Calculated properties

* Zr$_{2}$BI$_{2}$ (space group R-3m, no. 166): rev-vdW-DF2 net magnetic moment 0.00 μB per atom
* CaCu (space group Pm-3m): DFT-r2SCAN net magnetic moment 0.00 μB per atom